Simulation summary

Q: What does PBEsol ΔSCF on r2SCAN+rVV10 geometries give for a C atom (in a molecule with no bond to the surface; bonded to H and 2 C) of intact adsorbed hexafluoroacetylacetone (enol) on α-cristobalite SiO$_{2}$ (101) with silanol number α$_{OH}$ = 4.9 nm⁻² (single silanols) (surface concentration Γ = 0.61 nm⁻²) (remark: its lab check passed, but had no case like this)?
A: The C 1s binding energy (referenced to the vacuum level of the adsorbate-free surface, calibrated to one measured line) is 291.74 eV.

Q: What does PBEsol ΔSCF on r2SCAN+rVV10 geometries give for a C atom (in C3NiO3; bonded to O and Ni) of the adsorbed product of the step Ni(CO)4 → Ni(CO)3* + CO* on Ru(0001) (clean surface) (surface concentration Γ = 0.99 nm⁻²) (remark: its lab check passed, but had no case like this; the product may have lower forms)?
A: The binding energy of the C 1s photoemission line (zero at the Fermi level, calibrated using one measured line) is 285.82 eV.

Task: estimate the PBEsol ΔSCF on r2SCAN+rVV10 geometries result for a C atom (bonded to 3 H and O; one of 4 alike) of intact adsorbed Hf(OMe)4 on W(110) (clean surface) (surface concentration Γ = 0.88 nm⁻²) (remark: its lab check passed, but had no case like this).
Answer: binding energy of the C 1s photoemission line (zero at the Fermi level, calibrated using one measured line) 285.99 eV

Task: estimate the HSE06 ΔSCF on r2SCAN+rVV10 geometries result for a C atom (bonded to H and 2 C; C-C 1.39 to 1.40 Å) of intact adsorbed ZrCp(NMe2)3 on clean α-Al$_{2}$O$_{3}$(0001) (surface concentration Γ = 0.73 nm⁻²) (remark: its lab check passed, but had no case like this; partly dissociated, with a bond stretched by over 18%; at best metastable, as a reacted form is lower).
Answer: C 1s binding energy (referenced to the vacuum level of the adsorbate-free surface, calibrated to one measured line) 289.25 eV

Task: estimate the RPBE ΔSCF on r2SCAN+rVV10 geometries result for a C atom (bonded to 3 H and C; one of 3 alike) of gaseous (tert-butyl)tris(dimethylamido)tin (Sn(tBu)(NMe2)3) (single molecule in vacuum).
Answer: E$_{B}$(C 1s) (E$_{vac}$ = 0, calibrated to one experimental line) 290.27 eV and shift in C 1s core ionisation energy relative to carbon attached to 4 H in CH$_{4}$ gas -0.57 eV

Task: estimate the r2SCAN ΔSCF on r2SCAN+rVV10 geometries result for a C atom (bonded to O and 2 C) of intact adsorbed hexafluoroacetylacetone (enol) on TiSi$_{2}$(001) (Strukturbericht C54, clean surface) (surface concentration Γ = 0.64 nm⁻²) (remark: its lab check passed, but had no case like this; the thin slab distorts; the surface is metastable, as it has a lower form).
Answer: binding energy of the C 1s photoemission line (zero at the Fermi level, calibrated using one measured line) 286.42 eV

Task: estimate the HSE06 ΔSCF on r2SCAN+rVV10 geometries result for a C atom (in C3H8Si; bonded to 3 H and Si; one of 2 alike) of reacted SiMe3Cl (split into C3H8Si (on N and Si), H (on N) and Cl (on Si)) on bare β-Si$_{3}$N$_{4}$ (0001) surface (surface concentration Γ = 0.67 nm⁻²) (remark: its lab check passed, but had no case like this; the surface is metastable, as it has a lower form; other products may be lower).
Answer: C 1s binding energy (referenced to the vacuum level of the adsorbate-free surface, calibrated to one measured line) 289.41 eV

Task: estimate the RPBE ΔSCF on r2SCAN+rVV10 geometries result for a C atom (bonded to H, O and 2 C) of intact adsorbed iPrOH on Ir(111) surface with a 1/4 ML (2×2) oxygen overlayer in fcc hollow sites (surface concentration Γ = 0.98 nm⁻²).
Answer: binding energy of the C 1s photoemission line (zero at the Fermi level, calibrated using one measured line) 286.13 eV

Task: estimate the PBEsol ΔSCF on r2SCAN+rVV10 geometries result for a C atom (bonded to 2 H and C, and to Zn of the surface) of intact adsorbed GaEt3 on bare amorphous InGaZnO$_{4}$ substrate (surface concentration Γ = 0.86 nm⁻²) (remark: its lab check passed, but had no case like this; one small patch, and a learned potential made the glass; partly dissociated, with a bond stretched by over 18%; at best metastable, as a reacted form is lower).
Answer: C 1s binding energy (referenced to the vacuum level of the adsorbate-free surface, calibrated to one measured line) 290.04 eV

Task: estimate the RPBE ΔSCF on r2SCAN+rVV10 geometries result for a C atom (bonded to 3 H and N; one of 8 alike) of intact adsorbed Hf(NMe2)4 on clean Si-Co-Si trilayer-terminated CoSi$_{2}$(111) (surface concentration Γ = 0.91 nm⁻²) (remark: its lab check passed, but had no case like this).
Answer: binding energy of the C 1s photoemission line (zero at the Fermi level, calibrated using one measured line) 285.42 eV

Q: What does r2SCAN ΔSCF on r2SCAN+rVV10 geometries give for a C atom (bonded to 3 H and C; one of 2 alike) of intact adsorbed iPrOH on Mo(110) (clean surface) (surface concentration Γ = 0.89 nm⁻²) (remark: the hole is probably overscreened in this small cell)?
A: The binding energy of the C 1s photoemission line (zero at the Fermi level, calibrated using one measured line) is 285.56 eV.

Task: estimate the PBEsol ΔSCF on r2SCAN+rVV10 geometries result for a C atom (in C2H5S; bonded to 3 H and C) of reacted EtSH (split into C2H5S (on Ga) and H (on N)) on pristine GaN(10$\bar{1}$0) (surface concentration Γ = 1.01 nm⁻²) (remark: its lab check passed, but had no case like this; other products may be lower).
Answer: C 1s binding energy (referenced to the vacuum level of the adsorbate-free surface, calibrated to one measured line) 289.52 eV

Q: What does PBEsol ΔSCF on r2SCAN+rVV10 geometries give for a C atom (in C2H5S; bonded to 3 H and C) of the adsorbed product of the step OH* + EtSH → SEt* + H2O on OH-terminated m-HfO$_{2}$($\bar{1}$11) (terminal OH: 2.3 nm⁻², bridging OH: 2.3 nm⁻²) (surface concentration Γ = 0.76 nm⁻²) (remark: its lab check passed, but had no case like this; the product may have lower forms)?
A: The C 1s binding energy (referenced to the vacuum level of the adsorbate-free surface, calibrated to one measured line) is 289.62 eV.

Q: What does RPBE ΔSCF on r2SCAN+rVV10 geometries give for a C atom (bonded to 2 H, N and C; one of 6 alike) of gaseous tris(diethylamido)gallium (Ga(NEt2)3) (single molecule in vacuum) (remark: its lab check passed, but lacked some of these elements)?
A: The E$_{B}$(C 1s) (E$_{vac}$ = 0, calibrated to one experimental line) is 290.78 eV and the shift in C 1s core ionisation energy relative to carbon attached to 4 H in CH$_{4}$ gas is -0.06 eV.

Q: What does RPBE ΔSCF on r2SCAN+rVV10 geometries give for a C atom (bonded to 2 O, and to N of the surface) of intact adsorbed CO2 on bare TiN(100) (coverage 0.86 per nm²) (remark: its lab check passed, but had no case like this)?
A: The binding energy of the C 1s photoemission line (zero at the Fermi level, calibrated using one measured line) is 287.88 eV.

Q: What does r2SCAN ΔSCF on r2SCAN+rVV10 geometries give for a C atom (bonded to 3 F and C) of intact adsorbed CF3COOH on p(2×2) asymmetric-dimer reconstruction of clean Si(100) (surface concentration Γ = 0.85 nm⁻²) (remark: at best metastable, as a reacted form is lower; less sure, as electrons probably drifted into a level that the hole pulls down)?
A: The C 1s binding energy (referenced to the vacuum level of the adsorbate-free surface, calibrated to one measured line) is 296.75 eV.